Sr4Ti3O10 (I4/mmm), -0.8% biaxial strain in the (110) plane
functional: DFT-HSE06
calculated minimum vertical band gap: 3.657 eV

In2GeTe (I-42d), +1.6% biaxial strain in the (001) plane
functional: HISS
calculated minimum vertical band gap: 0.692 eV
energy difference ΔE with respect to the unstrained lattice: 3.443 meV/atom
avg. in-plane stress (+ = tension): 1.053 GPa

CuAlTe2 (I-42d), -3% biaxial strain in the (100) plane
functional: DFT (LDA)
calculated minimum vertical band gap: 1.078 eV
observed: unstrained CuAlTe2 (I-42d): band gap 2.06 eV

Au2InAlS2Se2 (C2), -3% biaxial strain in the (010) plane, other dimensions held
functional: r²SCANh
calculated minimum vertical band gap: 2.902 eV